| Formula | Space group | Case | Functional | Remark | Result | experimental value |
|---|---|---|---|---|---|---|
| MnAu₄ | #12 | - | r2SCAN | not the ground state | density of states within about 0.4 eV of the Fermi level 0.319 states/eV per atom; highest zone-centre vibration of the computed cell 163.1 cm⁻¹; largest spin moment on one atom 4.403 μB | MnAu4 (I4/m): ordered moment 4.15 μB (for Mn) |
| AlB2-type MnB₂ | - | - | LDA | - | density of states within about 0.4 eV of the Fermi level 0.308 states/eV per atom; largest spin moment on one atom 2.177 μB | ordered moment 2.6 μB (for Mn, 77 K) |
| MnFe | P4/mmm | - | TM | - | density of states within about 0.4 eV of the Fermi level 1.536 states/eV per atom | - |
| PdNi2AuSn2 | Cmmm | - | BEEF-vdW | - | density of states within about 0.4 eV of the Fermi level 0.591 states/eV per atom | - |
| La₂Al₂S | #12 | - | HSE06 | - | density of states within about 0.4 eV of the Fermi level 0.297 states/eV per atom; highest zone-centre vibration of the computed cell 418.6 cm⁻¹ | - |
| Pt3Cu | P4/mmm | - | PBEsol | - | density of states within about 0.4 eV of the Fermi level 1.223 states/eV per atom | - |
| PtGa | Pm-3m | - | PBEsol | - | density of states within about 0.4 eV of the Fermi level 0.425 states/eV per atom; highest zone-centre vibration of the computed cell 182.3 cm⁻¹ | - |
| ScHfIr2 | C2/m | - | r2SCAN | - | density of states within about 0.4 eV of the Fermi level 0.467 states/eV per atom | - |
| Ca₅Cu | #123 | - | BLYP | - | density of states within about 0.4 eV of the Fermi level 1.126 states/eV per atom | - |
| Ti₂TaNbCu₈ | #12 | -2% biaxial strain parallel to (010) | PBEsol | - | density of states within about 0.4 eV of the Fermi level 0.450 states/eV per atom; energy relative to the unstrained cell 12.80 meV/atom; mean in-plane stress, positive in tension -8.127 GPa | - |
| V4Pd | Fmmm | - | r2SCAN | - | density of states within about 0.4 eV of the Fermi level 1.231 states/eV per atom | - |
| YHgGa₂Al | #22 | - | r2SCAN | - | density of states within about 0.4 eV of the Fermi level 0.346 states/eV per atom; highest zone-centre vibration of the computed cell 286.3 cm⁻¹ | - |
| HfAgGa | #187 | - | LDA | - | density of states within about 0.4 eV of the Fermi level 0.550 states/eV per atom | - |
| TiTa₄NbC₆ | #156 | - | rSCAN | - | density of states within about 0.4 eV of the Fermi level 0.304 states/eV per atom | - |
| TaSn₃S₄Se₄ | #156 | - | HSE06+D3(BJ) | - | density of states within about 0.4 eV of the Fermi level 0.202 states/eV per atom | - |
| Ta₄GeSi₇ | #25 | - | SCAN | - | density of states within about 0.4 eV of the Fermi level 0.272 states/eV per atom | - |
| SnGe | #53 | - | AM05 | - | density of states within about 0.4 eV of the Fermi level 0.121 states/eV per atom | - |
| Ti₅NbAl₂C₄ | #156 | - | PBEsol | - | density of states within about 0.4 eV of the Fermi level 0.333 states/eV per atom; shear modulus (Hill average) 135.5 GPa; Young's modulus (Hill average) 322.6 GPa; elastic constant C11 368.8 GPa; elastic constant C12 80.81 GPa; elastic constant C13 90.16 GPa | - |
| K₄Cu₃Ag | #25 | - | HSEsol+SOC | - | density of states within about 0.4 eV of the Fermi level 0.316 states/eV per atom | - |
| Y₂AgF₈ | #12 | constrained to the La₂AgF₈ lattice | r2SCAN+rVV10 | - | density of states within about 0.4 eV of the Fermi level 0.224 states/eV per atom | - |
| Ca8SnGeP2 | I4/mmm | - | LDA | - | density of states within about 0.4 eV of the Fermi level 0.395 states/eV per atom | - |
| CaAu₂Si₂ | #69 | - | optB88-vdW | - | density of states within about 0.4 eV of the Fermi level 0.292 states/eV per atom | - |
| Sc₆As₂PSe₃ | #12 | +1.2% [100] uniaxial strain | r2SCAN+D3(BJ) | - | density of states within about 0.4 eV of the Fermi level 0.393 states/eV per atom; energy relative to the unstrained cell 1.374 meV/atom; uniaxial stress, positive in tension 1.855 GPa | - |
| Ba₃Ti₂O₆ | #139 | - | r2SCAN | - | density of states within about 0.4 eV of the Fermi level 0.417 states/eV per atom; shear modulus (Hill average) 59.11 GPa; Young's modulus (Hill average) 149.7 GPa; elastic constant C11 218.5 GPa; elastic constant C12 88.14 GPa; elastic constant C13 59.13 GPa | - |
| GeSn₂ | #156 | +1.5% [0001] uniaxial strain | revTPSS | - | density of states within about 0.4 eV of the Fermi level 0.146 states/eV per atom | - |
| Ni₄Se₃O | #121 | - | PBEsol | doubtful: it relaxed to a cell whose proportions differ from the given one's by over 8% | density of states within about 0.4 eV of the Fermi level 0.876 states/eV per atom; highest zone-centre vibration of the computed cell 493.0 cm⁻¹; energy of mixing from NiO and NiSe in the P42/mmc structure 101.6 meV/atom | - |
| La2Ti4Pd3Rh | Amm2 | - | r2SCAN | - | density of states within about 0.4 eV of the Fermi level 0.888 states/eV per atom; highest zone-centre vibration of the computed cell 293.4 cm⁻¹; energy of mixing from LaTi2Rh2 and LaTi2Pd2 in the I4/mmm structure -12.27 meV/atom | - |
| CaLa₂SnN | #123 | - | HSE12s | - | density of states within about 0.4 eV of the Fermi level 0.372 states/eV per atom | - |
| BaSr3Ni4Si4 | I4mm | +0.75% biaxial strain in the (100) plane | HSEsol | - | density of states within about 0.4 eV of the Fermi level 0.507 states/eV per atom; energy relative to the unstrained cell 0.609 meV/atom; mean in-plane stress, positive in tension 0.542 GPa | - |
| NbO₂ | #205 | - | HSE06 | - | density of states within about 0.4 eV of the Fermi level 0.539 states/eV per atom | - |
| WFe₄ | #69 | - | HSE06 | - | density of states within about 0.4 eV of the Fermi level 0.487 states/eV per atom; spin polarisation near the Fermi level -23.61 %; largest spin moment on one atom 3.068 μB | - |
| Ba₂LiMgAu₄Zn₄ | #12 | - | HSE06 | - | density of states within about 0.4 eV of the Fermi level 0.384 states/eV per atom | - |